crystal & space group & case & method & remark & result \\
\hline
zinc-blende GaAs & F-43m & interstitial Mo, neutral & HSE06 (partly with r2SCAN force constants) + T-matrix and Boltzmann transport & the same calculation in r2SCAN missed its lab check; from a small supercell, whose images affect the defect strongly & defect concentration at which κ_latt(300 K) is 10% below its defect-free value 7.1e+18 cm^-3; defect concentration at which κ_latt(300 K) is 50% below its defect-free value 1.1e+20 cm^-3 \\
Zr9Pt11 & I4/m & r2SCAN-optimized geometry & PBEsol + Boltzmann transport with a constant relaxation time & the same calculation in r2SCAN missed its lab check on Hall coefficients for a constant mean free path; the mean Hall coefficient's sign depends on the scattering that is assumed & normal Hall coefficient at 295 K (low field along a, negative for n-type conduction) -1.44 ×10⁻¹⁰ m³/C; ordinary Hall coefficient R0 in the low-field limit (T = 295 K, H ∥ c, negative for electrons) -0.354 ×10⁻¹⁰ m³/C; ordinary Hall effect (OHE) coefficient averaged over orientations at 295 K (weak field, negative for electrons) -1.08 ×10⁻¹⁰ m³/C \\